DFT results

## Sr3TeS2 [No. 12]
r2SCAN+rVV10 results
formation energy: -2.29 eV atom⁻¹

## RhSi [No. 194]
DFT-r2SCAN results
formation energy: -0.66 eV atom⁻¹
expt.: RhSi (P213): formation enthalpy = -122.17 kJ/mol

## Mg3Ga6Al4Sn3P16 [No. 218]
derived from HSE06, and from the study of doping limits (r2SCAN, against HSE06's band edges) results
energy span from the hole-doping limit to the electron-doping limit: 0.59 eV

## orthorhombic NaTaO3 [No. 62]
DFT-HSE06 results
computed minimum direct band gap: 4.21 eV
computed band gap including spin-orbit coupling: 4.11 eV
expt.: band gap = 4.1 eV (orthorhombic, direct), band gap = 4.0 eV (orthorhombic perovskite)

## Ti2NbAl3 [No. 65]
DFT-r2SCAN results
total magnetic moment per atom: 0.00 μ_B/atom

## Y5Ru2Sb [No. 140]
DFT-r2SCAN results
total magnetic moment per atom: 0.00 μ_B/atom

## Ge [No. 178]
DFT-HSE06 results
computed electronic band gap: 1.70 eV

## K2CuVSe4 [Fddd]
an optimally tuned hybrid (PBE-based) results
tuned fraction of short-range exact exchange: 26.9 %
mean-square spread of the Wannier orbital chosen for optimal tuning: 2.54 Å²